According to transition-state theory on rev-vdW-DF2//r2SCAN+rVV10, the etch step (*O)Si(OH)3 + HF(g) → *OH + SiF(OH)3(g) (HF breaking the last Si-O back bond; once the site has reacted with 1 H2O) on OH-terminated α-quartz SiO2(0001) (geminal silanols, 9.7 OH/nm²) (1.44 nm² cell) (remark: r2SCAN+rVV10 missed its lab check on barriers) has a log10 of the rate of crossing the barrier in s⁻¹ (from the gas at 1 Torr, per free site, 25 °C) of -11.4, a log10 of the rate of crossing the barrier in s⁻¹ (from the gas at 1 Torr, per free site, 250 °C) of -5.6, a log10 of the rate of crossing the barrier in s⁻¹ (from the gas at 1 Torr, per free site, 600 °C) of -2.5, a log10 of the rate constant of crossing the barrier in s⁻¹ (from the adsorbed state, 25 °C) of -5.6 and a log10 of the rate constant of crossing the barrier in s⁻¹ (from the adsorbed state, 250 °C) of 1.8.

According to transition-state theory on ωB97M-V//r2SCAN+rVV10, the reaction SiH2Cl2(g) + H* → SiH2Cl* + HCl(g) (exchange with a surface group; the two bonds swap partners) at a surface Ge atom on H-covered Ge(111) (1.25 nm² cell) (remark: not checked against measurements) has a log10 of the rate of crossing the barrier in s⁻¹ (from the gas at 1 Torr, per free site, 300 °C) of -15.0, a log10 of the rate of crossing the barrier in s⁻¹ (from the gas at 1 Torr, per free site, 400 °C) of -12.5, a log10 of the rate of crossing the barrier in s⁻¹ (from the gas at 1 Torr, per free site, 500 °C) of -10.5, a log10 of the rate constant of crossing the barrier in s⁻¹ (from the adsorbed state, 300 °C) of -6.3, a log10 of the rate constant of crossing the barrier in s⁻¹ (from the adsorbed state, 400 °C) of -3.5 and a log10 of the rate constant of crossing the barrier in s⁻¹ (from the adsorbed state, 500 °C) of -1.5.

At the transition-state theory on RPBE//r2SCAN+rVV10 level, the reaction GeCl2(g) + Cl* → GeCl3* (insertion in a surface bond) at a surface Si atom on Cl-covered Si(111) (1.15 nm² cell) (remark: not checked against measurements) shows a log10 of the rate of crossing the barrier in s⁻¹ (from the gas at 1 Torr, per free site, 400 °C) of -16.9, a log10 of the rate of crossing the barrier in s⁻¹ (from the gas at 1 Torr, per free site, 600 °C) of -12.8, a log10 of the rate of crossing the barrier in s⁻¹ (from the gas at 1 Torr, per free site, 800 °C) of -10.2 and a log10 of the rate of crossing the barrier in s⁻¹ (from the gas at 1 Torr, per free site, 1000 °C) of -8.4.

At the transition-state theory on HSE06-D3(BJ)//r2SCAN+rVV10 with a CCSD(T) cluster correction level, the reaction Ge2H6(g) → GeH3* + GeH3* (dissociative adsorption; GeH3 goes to the Si atom and GeH3 to the Ge atom) at two bonded surface atoms (bare Si and bare Ge) on otherwise hydrogen-terminated Si(110) surface (1.25 nm² cell) (remark: r2SCAN+rVV10 missed its lab check on barriers) shows a log10 of the rate of crossing the barrier in s⁻¹ (from the gas at 1 Torr, per free site, 400 °C) of -0.1, a log10 of the rate of crossing the barrier in s⁻¹ (from the gas at 1 Torr, per free site, 600 °C) of 0.3, a log10 of the rate of crossing the barrier in s⁻¹ (from the gas at 1 Torr, per free site, 800 °C) of 0.6, a log10 of the rate of crossing the barrier in s⁻¹ (from the gas at 1 Torr, per free site, 1000 °C) of 0.9, a log10 of the rate constant of crossing the barrier in s⁻¹ (from the adsorbed state, 400 °C) of 7.6 and a log10 of the rate constant of crossing the barrier in s⁻¹ (from the adsorbed state, 600 °C) of 8.7.

At the transition-state theory on r2SCAN+rVV10 level, the reaction NH3(g) → NH2* + H* (dissociative adsorption) at two neighbouring atoms of a step's edge (bare C and bare C) on otherwise H-terminated 4H-SiC(0001) with bilayer steps (2.62 nm² cell) (remark: this method missed its lab check on barriers; a spin crossing wasn't calculated) shows a log10 of the rate of crossing the barrier in s⁻¹ (from the gas at 1 Torr, per free site, 1100 °C) of 4.5, a log10 of the rate of crossing the barrier in s⁻¹ (from the gas at 1 Torr, per free site, 1350 °C) of 4.1 and a log10 of the rate of crossing the barrier in s⁻¹ (from the gas at 1 Torr, per free site, 1600 °C) of 3.9.